Computed values

CoK₂Pd₂S₄ in Fmmm, orthorhombic, spins antiparallel between neighbouring (010) planes by GGA-PBEsol -> magnetization M 0.00 μB per atom
KGaBiH in P3m1 by GGA-PBEsol -> C44 12.15 GPa, Poisson's ratio ν_H in the Hill approximation 0.236, longitudinal wave velocity of the polycrystalline aggregate 2.879 km/s, polycrystalline transverse sound velocity 1.691 km/s, Debye temperature derived from elastic moduli 189.9 K
AlAs₂Ga₂Sb in P3m1, trigonal by r²SCAN -> lattice constant a 4.116 angstrom, lattice constant c 20.38 angstrom, mass per unit volume 4.866 g/cm3, average nearest-neighbor distance ⟨d_NN⟩ 2.503 angstrom
O₃SnZr in P4mm, tetragonal, uniaxial strain ε = -0.5% along [110] by r²SCAN -> lattice constant a 4.072 angstrom, lattice constant c 4.361 angstrom, mass per unit volume 5.924 g/cm3, shortest Sn–neighbor distance in the first coordination shell 2.426 angstrom, maximum first-shell Sn–neighbour separation r_max 2.426 angstrom
TiCuAl2 in P4/mmm, on the lattice of TiPtAl2 by GGA-PBEsol -> Debye temperature derived from elastic moduli 495.7 K
Mo₈NbW₂ in C2/m, monoclinic, +2.4% biaxial strain parallel to (001), zero out-of-plane strain by r²SCAN -> average nearest-neighbor distance ⟨d_NN⟩ 2.733 angstrom, shortest Nb–neighbor distance in the first coordination shell 2.755 angstrom, maximum first-shell Nb–neighbour separation r_max 2.830 angstrom
Si2SO3 in Cc, P1 order with 54% unlike pairs by GGA-PBEsol -> mean atomic volume 16.0 A^3/atom
Si5CSn4 in R3m by PET-OMAD-S (machine-learned potential) -> mean atomic volume 23.1 A^3/atom
Co₃Nb₄Ni₃Ti₂ in Pm, monoclinic by PET-OMat-S (machine-learned potential) -> mean atomic volume 13.9 A^3/atom
Ac₂HfN₂S₂ in I4/mmm, tetragonal, uniaxial ε_[001] = +3%, ε_⊥ = 0 by MN15-L -> electron effective mass 0.41 m₀
Pb2MnWO6 in P21/c by GGA-PBEsol (remark: not the ground state) -> Hill-averaged shear modulus G_H 34.82 GPa, VRH Young's modulus 96.21 GPa, largest on-site spin moment 4.182 Bohr magnetons, Poisson's ratio ν_H in the Hill approximation 0.382, longitudinal wave velocity of the polycrystalline aggregate 4.344 km/s, polycrystalline transverse sound velocity 1.901 km/s
Al₃Cu₂Pt in P-3m1, trigonal by MACE-MPA-0 (machine-learned potential) -> enthalpy of formation -0.48 eV atom⁻¹